1. Ca3AuIn3Ge2(10-10) slab (P-62m), 12.7 Å thick film: DFT (PBEsol) average DOS within approximately ±0.2 eV of the Fermi level 0.355 states/eV per atom